Computed values

the [Cu(C6H8N3O2)(H2O)] species in an aqueous medium (distorted trigonal planar, singlet, ligand bound by 1 amine N and 1 ring N, protonated at ring N; ligand, in any protonation state: L-histidinate) was studied in ωB97M-V/SMD//B3LYP-D4 with no outer waters, where its intrinsic atomic orbital charge on Cu equals 0.72 e, its intrinsic atomic orbital charge on the L-histidinate ligand equals -0.81 e, its intrinsic atomic orbital charge on the water ligand equals 0.08 e and its intrinsic atomic orbital charge on the most positive H equals 0.436 e.